{"compound": "Cu₂CdTiSe₄", "space_group": "No. 121", "method": "HSE06 with spin-orbit coupling", "offset of the lowest direct bandgap above the fundamental bandgap (HSE06 hybrid functional with spin–orbit interaction) [eV]": 0.15, "HSE06 band gap reduction due to spin-orbit coupling [eV]": 0.01}